Formula  Functional  Breaking Hf-N bond distance at the TS [Å]  TS imaginary mode frequency with a frozen slab (absolute value) [1/cm]  net Bader charge on the adsorbate in the activated complex [e]  Zero-point energy correction to the forward activation energy [eV]
reaction Hf(N(CH3)2)3(NH)* → Hf(N(CH3)2)2(NH)* + N(CH3)2* on Hf/N-terminated HfN(100)  rev-vdW-DF2  3.40  137  -1.12  -0.02